Calculated properties

ωB97M-V//ωB97X-D3(BJ) gives the gas-phase dissociative electron attachment e⁻ + SiHMe2 → SiMe2⁻ + H (remark: not checked against measurements) a reaction threshold energy from thermochemistry at 0 K of 2.35 eV.
RPBE gives one Rh adatom at the A step of Ru(0001), the step with a square microfacet (remark: the same calculation in r2SCAN+rVV10 missed its lab check on metal adatoms) a step-foot adsorption energy, E_ads = E(slab+atom) − E(slab) − E(atom) of -5.302 eV.
r2SCAN+rVV10 predicts that the reaction iPrOH → OiPr* + H* (by O-H scission; iPrOH = isopropanol) on clean (110) facet of W (lateral cell area: 1.13 nm²) has a d_TS(O–H) of the bond cleaved in the reaction of 1.18 Å, a minimum possible magnitude of the transition state's imaginary frequency of 1211 cm^-1 and a zero-point vibrational energy (ZPVE) correction to the transition-state energy vs separated reactants of -0.16 eV.
ωB97M-V//ωB97X-D3(BJ) gives gas-phase negative ion formation via e⁻ + ZrBr3 → ZrBr2⁻ + Br (remark: not checked against measurements; a ground state's spin is unsure) a reaction threshold energy from thermochemistry at 0 K of 2.84 eV.
r2SCAN-D4/SMD//B3LYP-D4 gives the aqueous-phase attack of the OH⁻ ion that cleaves the Si–N bond of SiF3-NH2 (a cluster representing silicon nitride) (plus 3 explicit H2O, etchant conc. 1 M, proceeding associatively) (remark: this method missed its lab check) a ΔG_RC relative to isolated reactants (T = 25 °C) of 28.6 kJ mol⁻¹, an activation free energy from the separated reactants to the first transition state (Si–O bond formation) at 25 °C of 34.7 kJ mol⁻¹, a relative Gibbs energy of intermediate 1 (adduct, 25 °C, separated reactants = 0) of 2.2 kJ mol⁻¹, a Gibbs energy ΔG of the 2nd intermediate (addition complex) relative to the infinitely separated reactants at 25 °C of -64.3 kJ mol⁻¹, a G_rel of the 3rd TS (H transfer, T = 25 °C, zero at separated reactants) of -37.8 kJ mol⁻¹ and a free energy of adduct intermediate IM3 with respect to the isolated reactants at 25 °C of -51.8 kJ mol⁻¹.
hybrid DFT (HSE06) predicts that a Mo_{i} center in 4H-SiC in P6_3mc (N↑ − N↓ equivalent to 1 μB at q = +1 and 0 μB at q = 0) has an E(+/0) - E_VBM of 1.90 eV and an E_CBM - E(+/0) of 1.24 eV.
DFT (r2SCAN) predicts that a Hg_{In} center in bixbyite In2O3 in Ia-3 (ground-state structure at each charge state q) (remark: the supercell may bias an open shell's anisotropy; not checked against measurements) has a minimum principal component of the elastic dipole tensor for q = 0 (positive = expansive) of 3.0 eV, an intermediate eigenvalue of the elastic dipole tensor in charge state 0 (positive for lattice expansion) of 5.4 eV and a P_1 in the 0 charge state (elastic dipole principal values ordered P_1 ≥ P_2 ≥ P_3, positive for dilatation of the crystal) of 6.2 eV.
DFT (r2SCAN) predicts that the 13 O atoms (those within 4 Å of the defect) at an O vacancy (charge 0; the missing O was bonded to 3 In and 1 Zn; nearest metals Zn at 1.7 Å, In at 1.8 Å, In at 2.2 Å, In at 2.6 Å and Zn at 3.5 Å) in amorphous In-Ga-Zn oxide (In:Ga:Zn = 2:1:1) (remark: not checked against measurements; a learned potential made the glass) has a mean initial-state chemical shift in O 1s binding energy with respect to the same sites in the defect-free host of 0.05 eV.
PBE0-D3(BJ)//ωB97X-D3(BJ) gives the gas-phase electron-impact dissociative ionization e + VOF3 → VF3⁺ + O + 2e (remark: not checked against measurements) a reaction threshold energy from thermochemistry at 0 K of 15.42 eV.
hybrid DFT (HSE06) gives H on O's site in alpha-SnO in P4/nmm a distance between H and its nearest neighbor Sn in the +1 charge state of 2.22 Å and a H displacement from the ideal lattice site, charge state +1 of 0.08 Å.
PBEsol + Boltzmann transport with a constant relaxation time predicts that ScNiAl2 in Cmcm (geometry optimized at the r²SCAN level, axis convention a < c < b) (remark: the same calculation in r2SCAN missed its lab check on Hall coefficients for a constant mean free path; a component's sign depends on the scattering that is assumed; so anisotropic that a polycrystal's value can lie far from the mean) has a 295 K ordinary Hall coeff. (low field, B along a, − for electrons, + for holes) of -0.285 ×10⁻¹⁰ m³/C, a normal Hall coefficient at 295 K (low field along b, negative for n-type conduction) of 1.33 ×10⁻¹⁰ m³/C, an ordinary part of the weak-field Hall coefficient at 295 K for H//c (R_H < 0 if electron-like) of 2.68 ×10⁻¹⁰ m³/C and an ordinary R_H at 295 K (low-field limit, directional average, negative if electron-like) of 1.24 ×10⁻¹⁰ m³/C.
DFT (r2SCAN) predicts that the complex of two fluorine atoms replacing two copper atoms in Cu in Fm-3m (108-site supercell, 2.45 Å apart, on lattice sites 2.53 Å apart, sharing no host neighbours) has a relaxation volume change ΔV_rel on pairing of -0.1 Å^3, a largest displacement among the host lattice atoms of 0.15 Å, a QTAIM atomic charge q(F) of -0.74 e, a shorter of the 2 distinct F–Cu nearest-neighbour distances of 2.08 Å, a distance from fluorine to the closest copper atom (greater of 2 distinct values) of 2.25 Å and an off-centre shift Δr of F (min. of 2 unique values) of 0.64 Å.
TASK predicts that interstitial H near the pseudomorphic Al0.5Ga0.5N/GaN(0001) interface (defect 5.3 Å deep in GaN from interface 1, gallium face (0001) in contact with Al0.5Ga0.5N, attached to 1 N when its charge is +1 and 3 Ga when it is -1) (remark: one site in one model; a metastable level in HSE06; the same calculation in HSE06 missed its lab check) has a thermodynamic charge transition level ε(0/-1) referenced to the GaN valence band maximum of 1.48 eV.
r2SCAN+rVV10//rev-vdW-DF2 predicts that the dissociation of adsorbed C2H5 into adsorbed CH3CH and H on Ir(211) (remark: not checked against measurements) has a surface reaction energy ΔE, each adsorbate in its own cell of -0.56 eV.
LC-ωPBE-D3(BJ)/SMD//B3LYP-D4 with no outer waters and a literature proton hydration energy predicts that the aqueous half-reaction [Ir(OH)3(H2O)3]⁺ + e⁻ ⇌ [Ir(OH)3(H2O)3] (remark: the same calculation in ωB97M-V/SMD missed its lab check; the method's mean absolute error on like measurements is 0.44 V) has an E⁰ vs. standard hydrogen electrode of 0.52 V.
CCSD(T)//ωB97X-D3(BJ) predicts that electron-impact ion-pair formation from gas-phase NiHI giving NiH⁺ and I⁻ (remark: not checked against measurements) has a reaction threshold energy from thermochemistry at 0 K of 7.79 eV.
LAK + Boltzmann transport with a constant mean free path predicts that Sn2Nb in Fddd (r²SCAN geometry, a < b < c setting) (remark: not checked against measurements) has an orbital magnetoresistance with the field perpendicular to the current (three-axis average, field × mean free path = 100 T nm) of 4.5 %, an orbital magnetoresistance with the field perpendicular to the current (three-axis average, field × mean free path = 1000 T nm) of 97 %, a longitudinal orbital magnetoresistance Δρ/ρ at Bℓ = 100 T nm, averaged over three axes of 1.7 % and a longitudinal orbital magnetoresistance Δρ/ρ at Bℓ = 1000 T nm, averaged over three axes of 25 %.
transition-state theory on ωB97M(2)//PBE0-D3(BJ) predicts that the gas-phase reaction GeEt4 + H2S → GeEt3(SH) + C2H6 (remark: not checked against measurements; the barrier from the reactants' complex may be much higher) has a log10 of the effective first-order rate constant in s⁻¹ for 100 Pa of coreactant at 200 °C of -19.4, a log10 of the effective first-order rate constant in s⁻¹ for 100 Pa of coreactant at 300 °C of -15.5 and a log10 of the effective first-order rate constant in s⁻¹ for 100 Pa of coreactant at 400 °C of -12.7.
HSE06-D3(BJ)//r2SCAN+rVV10 predicts that the reaction Be (adatom) + Al (top layer) → Be (top layer) + Al (adatom) (an adatom's exchange into the top layer) on clean AlAs(110) (1.36 nm² cell) (remark: not checked against measurements) has a reaction energy of -0.20 eV.
hybrid DFT (HSE06) gives a Ni_{Ga} center in wurtzite GaN in P6_3mc (charge 0, spin 3/2, about C3v symmetry, nucleus: Ga with 4 N at 1.95 Å, 5.51 Å from the atom with the most spin, mean of 3 alike) a nuclear quadrupole coupling constant (NQCC) of gallium-69 of 2.10 MHz, a quadrupolar asymmetry parameter η_Q of 0.03 and a Voronoi atomic spin population ρ of 0.000 electrons.
r2SCAN+SOC predicts that In4RhCa in Pmma (r²SCAN geometry, b < c < a setting) has a Sharvin conductance per unit area through the (001) plane of 0.213 ×10¹⁵ S/m², a Sharvin conductance per unit area through the (100) plane of 0.193 ×10¹⁵ S/m², a Sharvin conductance per unit area through the (010) plane of 0.317 ×10¹⁵ S/m², a Sharvin conductance per unit area through the (110) plane of 0.296 ×10¹⁵ S/m², a Sharvin conductance per unit area through the (101) plane of 0.215 ×10¹⁵ S/m² and a Sharvin conductance per unit area through the (011) plane of 0.304 ×10¹⁵ S/m².
r2SCAN+rVV10 gives the reaction Sn-O + HF → Sn-F + H-O of one molecule with one Sn-O bond in amorphous SnO2 (at one 1.97 Å bond picked for a low product, with the attacked Sn bonded to 5 O, and the leaving O to 2 Sn at an angle of 142° to the bond, before the molecule comes) (remark: a learned potential made the glass) a net Bader charge of the tin atom under attack of 2.50 e and a partial charge (Bader) on the leaving O of -1.26 e.
r2SCAN+rVV10 gives pseudomorphic iridium on vanadium (100) (film thickness of 2 monolayers) (remark: the slab's magnetism may be an artefact) a work function, φ of 5.37 eV, a nearest-neighbor distance from the first layer to substrate V of 2.56 Å, an average Bader charge of the first-layer atoms of -0.71 e, a magnitude of the topmost atomic layer's Hirshfeld magnetic moment per atom (spin only) of 1.08 μB and a surface-layer d-band centre with respect to the Fermi level of -1.81 eV.
scalar-relativistic Hartree-Fock gives an isolated pair of neutral Cu and Ta atoms (lowest electronic state found, head-on collision, by centre-of-mass energy) (remark: not checked against measurements) a minimum interatomic separation R_min in a collision at 300 eV of 0.857 Å, a minimum interatomic separation R_min in a collision at 1000 eV of 0.648 Å and a minimum interatomic separation R_min in a collision at 3000 eV of 0.4736 Å.
DFT (r2SCAN) gives a Zn_{Pb} center in macedonite (TiPbO3) a distance between Zn and its nearest neighbor O in the +1 charge state of 1.89 Å, a Zn displacement from the ideal lattice site, charge state +1 of 1.21 Å, a distance between Zn and its nearest neighbor O in the 0 charge state of 2.00 Å and a Zn displacement from the ideal lattice site, charge state 0 of 0.94 Å.
LAK ΔSCF on r2SCAN geometries predicts that a Zn atom (neighbours O at 1.90, 1.98, 1.99 and 2.16 Å; nearest metal Ga at 2.83 Å) in low-density amorphous structure of InGaZnO4 at 4.75 grams per cubic centimetre (defect-free, melt-quenched sample 1) (remark: not checked against measurements; a learned potential made the glass) has a Zn 2p chemical shift in binding energy, referenced to the average of all Zn sites in the defect-free film of -0.19 eV.
DFT (LDA) predicts that (Ca, Ti)-codoped w-Al0.75Sc0.25N with Ca on 8.33% and Ti on 8.33% of cation sites (no applied stress, one SQS realization with cell contents Al28Sc12Ti4Ca4N48, uniformly poled (one domain)) (remark: the same calculation in r2SCAN+rVV10 missed its lab check) has a piezoelectric strain constant d33 of 32.8 pm/V, a piezoelectric strain constant d31 of -11.9 pm/V, a piezoelectric strain constant d15 of -2.9 pm/V and an effective thin-film piezoelectric constant d33,f, clamped in plane, along c of 15.01 pm/V.
scalar-relativistic CCSD(T) gives the Na–Al pair (neutral atoms, isolated) (lowest potential curve found, separated-atom asymptote set to zero) (remark: not checked against measurements) an E_int at R = 0.8 Å of 93.72 eV, an E_int at R = 0.9 Å of 57.38 eV, an E_int at R = 1 Å of 36.59 eV, an E_int at R = 1.1 Å of 24.38 eV, an E_int at R = 1.2 Å of 16.97 eV and an E_int at R = 1.3 Å of 12.27 eV.
r2SCAN-D4//ωB97X-D3(BJ) gives the dissociation of an isolated MoOF molecule into MoF and O⁻ upon capture of a free electron (remark: not checked against measurements) a reaction threshold energy from thermochemistry at 0 K of 5.03 eV.
DFT (r2SCAN) predicts that InP in F-43m (under uniaxial compression along [111], all other stress components relaxed) (remark: not checked against measurements) has a first-peak true compressive stress of the perfect crystal of 18.9 GPa, a compressive ε_eng at σ_peak of 23.1 % and a σ_ideal/E of 0.169.
DFT (r2SCAN) gives an Al_{Re} center in Re in P6_3/mmc (remark: not checked against measurements) an Al defect formation energy (reference: elemental bulk Al) of -0.17 eV.
scalar-relativistic CCSD(T) gives an isolated pair of neutral In and Cs atoms (lowest electronic state found, relative to the separate atoms) (remark: not checked against measurements) an E_int at R = 1 Å of 313.1 eV, an E_int at R = 1.1 Å of 203.5 eV, an E_int at R = 1.2 Å of 135.7 eV, an E_int at R = 1.3 Å of 92.80 eV, an E_int at R = 1.4 Å of 64.74 eV and an E_int at R = 1.5 Å of 45.80 eV.